bare siloxane-reconstructed α-quartz SiO2(0001), etch step (*O)SiF3 + Cl2(g) → *OCl + SiClF3(g) (Cl2 breaking the last Si-O back bond; once the site has reacted with 3 HF), 1.44 nm² cell | r2SCAN+rVV10 (remark: this method missed its lab check on barriers; a lower path may exist) | activation energy Ea with respect to the adsorbed reactant state 2.74 eV | TS energy relative to isolated reactants 2.51 eV | reverse barrier height measured from the adsorbed product state 1.41 eV | overall Ea (max. rise from any state to a later one, incl. desorption) 2.74 eV